r²SCAN gives a Ga atom (bonded to 4 O; 2.69 Å from the defect) at an O vacancy (charge +2; the missing O was bonded to 3 Ga; nearest metals Ga at 2.1 Å, Ga at 2.1 Å, Ga at 2.3 Å, Ga at 2.7 Å and Ga at 3.1 Å) in Ga2O3 with an amorphous structure (remark: not checked against measurements; a learned potential made the glass; without the cell's charged background, about 0.2 eV higher per unit of positive charge; with the core hole its sign may differ) an initial-state Ga 1s binding-energy shift (relative to its element's mean in the defect-free film) of -0.03 eV and an initial-state Ga 1s binding-energy shift (relative to the same atom without the defect) of 0.42 eV.

r²SCAN gives a Ga atom (bonded to 4 O; 3.04 Å from the defect) at interstitial H (charge -1; as H on metal; nearest metals Ga at 1.6 Å, In at 2.3 Å, Zn at 2.7 Å, Ga at 3.0 Å and Ga at 3.0 Å) in amorphous InGaZnO4 of low density (4.75 g/cm³) (remark: not checked against measurements; a learned potential made the glass; usually not the lowest form at this charge; includes a lasting rearrangement of the glass; without the cell's charged background, about 0.2 eV higher per unit of positive charge; with the core hole its sign may differ) an initial-state Ga 1s binding-energy shift (relative to its element's mean in the defect-free film) of -0.39 eV and an initial-state Ga 1s binding-energy shift (relative to the same atom without the defect) of 0.07 eV.